We ran GGA-PBEsol on Si6O [P-31c] and found that its ΔE$_{f}$ is 0.07 eV atom⁻¹. We ran MACE-MPA-0 (machine-learned potential) on GdHgTl [P6$_{3}$/mmc, #194] and found that its C$_{44}$ is 22.80 GPa, its Poisson's ratio (Voigt–Reuss–Hill average) is 0.303, its longitudinal sound speed in the polycrystalline material is 2.527 km/s, its polycrystalline shear wave velocity is 1.343 km/s and its θ$_{D}$ from the mean sound velocity is 150.4 K.